{"formula": "Ca2YRuO6", "sg": "P21/c", "xc": "DFT-r2SCAN", "Ca-site V_zz [×10²¹ V/m²]": -2.62, "calcium electric field gradient (EFG) asymmetry parameter": 0.53, "magnitude of e²qQ/h at the Ca site [MHz]": 2.58, "highest nuclear quadrupole resonance frequency of calcium [MHz]": 0.537, "Y-site V_zz [×10²¹ V/m²]": 2.60, "yttrium electric field gradient (EFG) asymmetry parameter": 0.85}
{"formula": "barium magnesium hafnium selenide Ba2MgHfSe5", "sg": "Cmc21", "xc": "r²SCAN+rVV10", "Mg-site V_zz [×10²¹ V/m²]": 2.11, "magnesium electric field gradient (EFG) asymmetry parameter": 0.51, "magnitude of e²qQ/h at the Mg site [MHz]": 10.2, "highest nuclear quadrupole resonance frequency of magnesium [MHz]": 2.91, "Hf-site V_zz [×10²¹ V/m²]": -18.4, "hafnium electric field gradient (EFG) asymmetry parameter": 0.45}
{"formula": "NiAuAs2", "sg": "P-3m1", "xc": "DFT-r2SCAN", "Ni-site V_zz [×10²¹ V/m²]": -1.56, "nickel electric field gradient (EFG) asymmetry parameter": 0.00, "magnitude of e²qQ/h at the Ni site [MHz]": 6.10, "highest nuclear quadrupole resonance frequency of nickel [MHz]": 3.05, "As-site V_zz [×10²¹ V/m²]": 3.74, "arsenic electric field gradient (EFG) asymmetry parameter": 0.00}
{"formula": "Y2Zn2Al", "sg": "Immm", "xc": "DFT-r2SCAN", "Al-site V_zz [×10²¹ V/m²]": -0.42, "aluminum electric field gradient (EFG) asymmetry parameter": 0.39, "magnitude of e²qQ/h at the Al site [MHz]": 1.50, "highest nuclear quadrupole resonance frequency of aluminum [MHz]": 0.438}